Relaxed structures from a DFT study of gaseous NbF5(NMe3); name: pentafluoro(trimethylamine)niobium

They can include metastable forms and fragments. An ion may have rearranged or come apart. Learned potentials proposed many of the starting structures.

The neutral form of NbF5(NMe3) (3 C, 5 F, 9 H, 1 N and 1 Nb atoms, singlet), relaxed in ωB97X-D3(BJ):
19
pbc="F F F"
Nb 0.039 -0.018 1.963
F 1.7 0.836 1.793
F 0.925 -1.649 1.688
F -1.614 -0.855 1.642
F -0.038 -0.098 3.806
F -0.768 1.664 1.758
C -1.179 0.768 -0.891
N 0 0.008 -0.412
C -0.098 -1.376 -0.931
C 1.226 0.637 -0.952
H -2.092 0.331 -0.466
H -1.103 1.812 -0.57
H -1.229 0.722 -1.992
H -0.984 -1.864 -0.507
H 0.793 -1.944 -0.642
H -0.181 -1.356 -2.031
H 1.304 1.668 -0.586
H 2.106 0.077 -0.614
H 1.192 0.639 -2.055

The cation of NbF5(NMe3) (3 C, 5 F, 9 H, 1 N and 1 Nb atoms, charge +1, doublet), relaxed in ωB97X-D3(BJ):
19
pbc="F F F"
Nb -0.448 -1.956 -2.483
F -1.393 -0.689 -3.394
F 1.372 -1.792 -2.319
F -0.26 -3.019 -3.969
F -0.555 -0.837 -0.924
F -1.341 -3.249 -1.558
C -0.412 1.975 0.406
N 0.217 0.918 1.162
C -0.567 0.135 2.086
C 1.595 0.572 0.91
H -1.246 1.539 -0.169
H 0.311 2.448 -0.268
H -0.827 2.717 1.11
H -0.019 0.035 3.036
H -1.547 0.6 2.245
H -0.698 -0.872 1.648
H 2.214 1.482 0.975
H 1.666 0.176 -0.119
H 1.938 -0.184 1.626

The anion of NbF5(NMe3) (3 C, 5 F, 9 H, 1 N and 1 Nb atoms, charge -1, doublet), relaxed in ωB97X-D3(BJ):
19
pbc="F F F"
Nb 0.037 -0.019 1.95
F 1.727 0.869 1.717
F 0.997 -1.771 1.829
F -1.646 -0.885 1.562
F -0.085 -0.122 3.888
F -0.853 1.773 1.906
C -1.175 0.772 -0.902
N 0.007 0.013 -0.47
C -0.083 -1.376 -0.943
C 1.222 0.64 -1.002
H -2.074 0.3 -0.487
H -1.114 1.792 -0.502
H -1.241 0.797 -2.01
H -0.99 -1.835 -0.531
H 0.781 -1.94 -0.568
H -0.114 -1.41 -2.051
H 1.299 1.667 -0.625
H 2.102 0.087 -0.651
H 1.201 0.647 -2.111

The neutral form of NbF4(NMe3) (3 C, 4 F, 9 H, 1 N and 1 Nb atoms, doublet), relaxed in ωB97X-D3(BJ):
18
pbc="F F F"
Nb -1.042 -0.488 1.643
F -2.012 -0.756 3.268
F -0.797 1.335 2.028
F 0.267 -1.845 1.815
F -2.284 -1.181 0.391
C 0.348 -1.095 -1.13
N 0.176 0.096 -0.271
C 1.497 0.603 0.142
C -0.561 1.136 -1.013
H 0.924 -0.833 -2.035
H 0.881 -1.874 -0.57
H -0.638 -1.477 -1.424
H 1.366 1.49 0.776
H 2.02 -0.177 0.713
H 2.106 0.874 -0.739
H -0.685 2.022 -0.375
H -1.551 0.749 -1.291
H -0.016 1.423 -1.93

The cation of NbF4(NMe3) (3 C, 4 F, 9 H, 1 N and 1 Nb atoms, charge +1, singlet), relaxed in ωB97X-D3(BJ):
18
pbc="F F F"
Nb -0.839 0.473 1.715
F -1.62 0.894 3.309
F 0.122 -0.935 2.335
F -2.383 0.154 0.819
F 0.002 2.06 1.466
C -0.266 -1.457 -0.645
N 0.126 -0.071 -0.258
C 1.61 0.003 -0.128
C -0.323 0.881 -1.315
H 0.211 -1.721 -1.601
H 0.067 -2.166 0.125
H -1.356 -1.516 -0.764
H 1.91 1.022 0.152
H 1.954 -0.711 0.632
H 2.077 -0.252 -1.092
H -0.019 1.902 -1.05
H -1.415 0.83 -1.423
H 0.141 0.61 -2.275

The anion of NbF4(NMe3) (3 C, 4 F, 9 H, 1 N and 1 Nb atoms, charge -1, triplet), relaxed in ωB97X-D3(BJ):
18
pbc="F F F"
Nb -1.043 -0.508 1.659
F -2.09 -1.015 3.324
F -2.517 -0.714 0.312
F -0.514 1.349 2.205
F 0.36 -1.941 1.741
C 0.171 -1.046 -1.224
N 0.195 0.095 -0.31
C 1.565 0.411 0.095
C -0.454 1.26 -0.912
H 0.729 -0.828 -2.161
H 0.621 -1.912 -0.72
H -0.875 -1.284 -1.465
H 1.538 1.239 0.817
H 2 -0.47 0.586
H 2.19 0.698 -0.779
H -0.46 2.079 -0.179
H -1.492 0.999 -1.157
H 0.075 1.588 -1.833
